Crystal; System; Theory; Remark; Energy of the segregated solute minus that at its most stable site in bulk Rh [eV]
B diffusion along the coincident-site Rh(111)/Si3N4(0001) heterointerface (β-Si3N4); near-coincidence 25:3 cell, rotated through 30°, Si3N4 layer under 2% and 2% in-plane strain; GGA-PBEsol; "the same calculation in r2SCAN missed its lab check; an idealized interface"; -0.87
Ti transport along the Σ11 (113)/[1-10] symmetric tilt grain boundary in face-centred cubic Rh; -; GGA-PBEsol; the same calculation in r2SCAN missed its lab check; -0.06